Crystal  Symmetry  Case  lab value  Theory  Result
MoV<sub>3</sub>Se<sub>2</sub>Te<sub>6</sub>  No. 156  -  -  r2SCAN+rVV10  crystal density 6.635 g/cc; mean nearest-neighbor separation 2.661 Å; lattice parameter along the a axis 3.535 Å; unit-cell edge length c 27.11 Å; average nearest-neighbor distance at the 6-coordinate V site 2.642 Å
KRbAuBr3F  Pm  -  -  r2SCAN  crystal density 4.564 g/cc; mean nearest-neighbor separation 2.538 Å; lattice parameter along the a axis 7.145 Å; cell length b 4.063 Å; unit-cell edge length c 7.386 Å; ∠(a, c) of the conventional cell 100.1 degrees
AuAs  Imma  -  -  PBEsol  crystal density 11.45 g/cc; mean nearest-neighbor separation 2.517 Å; lattice parameter along the a axis 3.627 Å; cell length b 10.25 Å; unit-cell edge length c 4.241 Å; average nearest-neighbor distance at the 4-coordinate As site 2.517 Å
Ca2CuSi  Amm2  -  -  r2SCAN  crystal density 2.955 g/cc; mean nearest-neighbor separation 2.640 Å; lattice parameter along the a axis 4.274 Å; cell length b 4.567 Å; unit-cell edge length c 9.893 Å; average nearest-neighbor distance at the 2-coordinate Cu site 2.320 Å
Y2BiSbO8  Cmmm  -  -  r2SCAN  crystal density 6.357 g/cc; mean nearest-neighbor separation 2.050 Å; lattice parameter along the a axis 6.917 Å; cell length b 7.223 Å; unit-cell edge length c 6.657 Å; average nearest-neighbor distance at the 6-coordinate Y site 2.244 Å
La2Co4Sb3As  Amm2  -  -  r2SCAN  crystal density 8.054 g/cc; mean nearest-neighbor separation 2.574 Å; lattice parameter along the a axis 6.100 Å; cell length b 6.093 Å; unit-cell edge length c 10.58 Å; average distance from As to its 4 nearest neighbors 2.317 Å
Zn<sub>4</sub>TiZr  No. 216  +0.75% (001) biaxial strain  -  r2SCAN  crystal density 6.994 g/cc; mean nearest-neighbor separation 2.697 Å; shortest center-to-vertex distance in the Ti coordination polyhedron 2.982 Å; distance from titanium to the furthest atom in its first coordination sphere 3.138 Å; out-of-plane strain normal to (001) -0.497 %
Be<sub>2</sub>Cd<sub>3</sub>Se<sub>2</sub>Te<sub>3</sub>  No. 160  -  -  r2SCAN  crystal density 5.380 g/cc; mean nearest-neighbor separation 2.561 Å; lattice parameter along the a axis 4.239 Å; unit-cell edge length c 53.31 Å; average nearest-neighbor distance at the 4-coordinate Be site 2.511 Å
HgLuOS  No. 67  -  -  r2SCAN  crystal density 9.346 g/cc; mean nearest-neighbor separation 2.497 Å; lattice parameter along the a axis 5.447 Å; cell length b 5.455 Å; unit-cell edge length c 10.13 Å; average nearest-neighbor distance at the 2-coordinate Hg site 2.724 Å
Zr<sub>2</sub>Lu<sub>2</sub>Se<sub>7</sub>  No. 227  -  -  HSE06  crystal density 6.164 g/cc; mean nearest-neighbor separation 2.719 Å; lattice parameter along the a axis 13.27 Å; mean first-shell distance at the Se site 2.714 Å
Ag<sub>2</sub>ZnLu<sub>3</sub>Li<sub>3</sub>  No. 174  -  -  r2SCAN  crystal density 7.395 g/cc; mean nearest-neighbor separation 2.817 Å; lattice parameter along the a axis 7.058 Å; unit-cell edge length c 4.303 Å; average distance from Zn to its 3 nearest neighbors 2.756 Å; average distance from Ag to its 3 nearest neighbors 2.740 Å
Zn<sub>4</sub>CdMgSe<sub>6</sub>  No. 25  -  -  r2SCAN  crystal density 4.974 g/cc; mean nearest-neighbor separation 2.486 Å; lattice parameter along the a axis 4.080 Å; cell length b 4.080 Å; unit-cell edge length c 17.49 Å; average nearest-neighbor distance at the 4-coordinate Se site 2.509 Å
GaB<sub>2</sub>Sb<sub>3</sub>  No. 156  -  -  PBEsol  crystal density 5.989 g/cc; mean nearest-neighbor separation 2.328 Å; lattice parameter along the a axis 3.876 Å; unit-cell edge length c 9.733 Å; average nearest-neighbor distance at the 4-coordinate B site 2.329 Å
TeSe2  C2  -0.75% biaxial strain in the (010) plane  -  r2SCAN+D3(BJ)  crystal density 5.512 g/cc; out-of-plane strain normal to (010) 0.879 %
spinel Al<sub>2</sub>MgSe<sub>4</sub>  -  -  -  HSE06  crystal density 4.220 g/cc; mean nearest-neighbor separation 2.551 Å; lattice parameter along the a axis 10.74 Å; average nearest-neighbor distance at the 6-coordinate Al site 2.566 Å
SnAlV<sub>2</sub>Ta<sub>2</sub>  No. 12  -  -  r2SCAN  crystal density 10.32 g/cc; mean nearest-neighbor separation 2.704 Å; average distance from Sn to its 12 nearest neighbors 2.814 Å; average distance from Al to its 12 nearest neighbors 2.810 Å
CsCl-type potassium hydride  No. 221  -  KH (B1, Fm-3m): density = 1.47 g/cm³  HSE06  crystal density 1.708 g/cc; mean nearest-neighbor separation 2.937 Å; lattice parameter along the a axis 3.391 Å; average nearest-neighbor distance at the 8-coordinate K site 2.937 Å
orthorhombic Zn3TaVO8  Cmc21  -  -  HSE06  crystal density 6.022 g/cc; mean nearest-neighbor separation 1.833 Å; lattice parameter along the a axis 6.191 Å; cell length b 11.85 Å; unit-cell edge length c 8.356 Å; average distance from V to its 4 nearest neighbors 1.712 Å
AlCu<sub>3</sub>Ba<sub>2</sub>  No. 8  -  -  PBEsol  crystal density 5.638 g/cc; mean nearest-neighbor separation 2.651 Å; lattice parameter along the a axis 11.22 Å; cell length b 4.284 Å; unit-cell edge length c 7.856 Å; ∠(a, c) of the conventional cell 129.8 degrees
ZnHg<sub>2</sub>CdTe<sub>3</sub>S  No. 6  -  -  r2SCAN  crystal density 6.630 g/cc; mean nearest-neighbor separation 2.620 Å; lattice parameter along the a axis 7.642 Å; cell length b 4.465 Å; unit-cell edge length c 7.717 Å; ∠(a, c) of the conventional cell 109.0 degrees
SrTe<sub>2</sub>  No. 140  -  -  r2SCAN  crystal density 5.379 g/cc; mean nearest-neighbor separation 3.017 Å; lattice parameter along the a axis 7.068 Å; unit-cell edge length c 8.475 Å; average nearest-neighbor distance at the 8-coordinate Sr site 3.456 Å
NiCu4  I4/m  -  -  r2SCAN  crystal density 9.292 g/cc; mean nearest-neighbor separation 2.500 Å; lattice parameter along the a axis 5.604 Å; unit-cell edge length c 3.561 Å; average nearest-neighbor distance at the 12-coordinate Ni site 2.507 Å
YTeBr  P4/nmm  -  -  r2SCAN  crystal density 5.894 g/cc; mean nearest-neighbor separation 3.071 Å; lattice parameter along the a axis 4.529 Å; unit-cell edge length c 8.143 Å; average nearest-neighbor distance at the 8-coordinate Br site 3.123 Å
Cu<sub>9</sub>AuAl<sub>2</sub>  No. 164  -  -  r2SCAN  crystal density 9.139 g/cc; mean nearest-neighbor separation 2.565 Å; lattice parameter along the a axis 5.215 Å; unit-cell edge length c 6.347 Å; average distance from Au to its 12 nearest neighbors 2.625 Å; average distance from Al to its 12 nearest neighbors 2.591 Å
BeZn2Te3  Imm2  -  -  r2SCAN  crystal density 5.464 g/cc; mean nearest-neighbor separation 2.518 Å; lattice parameter along the a axis 4.210 Å; cell length b 12.62 Å; unit-cell edge length c 5.976 Å; average nearest-neighbor distance at the 4-coordinate Te site 2.583 Å
MnCr<sub>2</sub>Zr  No. 216  -  -  r2SCAN  crystal density 7.748 g/cc; mean nearest-neighbor separation 2.592 Å; lattice parameter along the a axis 5.986 Å; average nearest-neighbor distance at the 8-coordinate Zr site 2.592 Å
Mg3La  Pm-3m  -  -  PBEsol  crystal density 3.232 g/cc; mean nearest-neighbor separation 3.376 Å; lattice parameter along the a axis 4.775 Å; average nearest-neighbor distance at the 12-coordinate La site 3.376 Å
AlTi<sub>3</sub>N  No. 127  -  -  PBEsol  crystal density 4.505 g/cc; mean nearest-neighbor separation 2.186 Å; lattice parameter along the a axis 5.728 Å; unit-cell edge length c 4.147 Å; average nearest-neighbor distance at the 12-coordinate Al site 2.890 Å
SrPbCu2P2  P-3m1  -  -  r2SCAN  crystal density 6.596 g/cc; mean nearest-neighbor separation 2.595 Å; lattice parameter along the a axis 4.028 Å; unit-cell edge length c 8.668 Å; average nearest-neighbor distance at the 3-coordinate P site 2.333 Å
In<sub>5</sub>PAs<sub>3</sub>Sb  No. 44  -  -  r2SCAN  crystal density 5.413 g/cc; mean nearest-neighbor separation 2.649 Å; lattice parameter along the a axis 4.364 Å; cell length b 4.365 Å; unit-cell edge length c 30.65 Å; average nearest-neighbor distance at the 4-coordinate In site 2.668 Å
WS2O  P6/mmm  -  -  r2SCAN  crystal density 4.831 g/cc; mean nearest-neighbor separation 2.120 Å; lattice parameter along the a axis 9.131 Å; unit-cell edge length c 3.770 Å; average distance from O to its 2 nearest neighbors 1.885 Å; average distance from S to its 2 nearest neighbors 2.356 Å
aluminum antimonide (AlSb)  No. 216  uniaxially strained by -1% along [110]  unstrained AlSb (zincblende, F-43m): density = 4.22 g/cm³  r2SCAN  crystal density 4.200 g/cc; mean nearest-neighbor separation 2.669 Å; shortest center-to-vertex distance in the Al coordination polyhedron 2.669 Å; distance from aluminum to the furthest atom in its first coordination sphere 2.677 Å; average lateral strain 0.244 %